Task: estimate the LAK on r2SCAN geometries result for an In atom (neighbours O at 2.06, 2.10, 2.15, 2.17 and 2.29 Å; nearest metal Ga at 2.96 Å; 3.76 Å from the defect) at an O vacancy (charge +2; the missing O was bonded to 3 Ga; nearest metals Ga at 2.0 Å, Ga at 2.2 Å, Ga at 2.3 Å, Ga at 3.2 Å and In at 3.5 Å) in amorphous ternary oxide containing indium and gallium in a mole ratio of 1 to 1 (remark: such values missed their lab check, which had only other elements; a learned potential made the glass).
Answer: ¹¹⁵In NQCC (C_Q) 180 MHz and electric-field-gradient (EFG) asymmetry η 0.89

Task: estimate the r²SCAN result for a Ga atom (bonded to 5 O; 2.48 Å from the defect) at an O vacancy (charge +2; the missing O was bonded to 3 Ga; nearest metals Ga at 2.2 Å, Ga at 2.5 Å, Ga at 2.5 Å, Ga at 3.0 Å and Ga at 3.6 Å) in glassy Ga$_{2}$O$_{3}$ (remark: not checked against measurements; a learned potential made the glass; without the cell's charged background, about 0.2 eV higher per unit of positive charge; with the core hole its sign may differ).
Answer: initial-state contribution to the Ga 1s binding energy shift from the average over Ga atoms in the defect-free film 0.01 eV and initial-state Ga 1s core-level binding energy shift relative to the same atom in the defect-free structure -0.10 eV

Q: What does G0W0@ωB97X-D3(BJ)//ωB97X-D3(BJ) give for gaseous POCl (name: chlorooxophosphorus) (remark: not checked against measurements)?
A: The electron binding energy of occupied level 6, numbered downward from the highest with degenerate levels taken together is 26.0 eV and the electron binding energy of occupied level 7, numbered downward from the highest with degenerate levels taken together is 31.7 eV.

Task: estimate the rev-vdW-DF2 result for the reaction Hf(CH3)(NH2)Cp2* → Hf(CH3)Cp2* + NH2* on Hf/N-terminated HfN(100) (remark: this method puts whole depositions too far uphill).
Answer: surface reaction energy ΔE, each adsorbate in its own cell 0.39 eV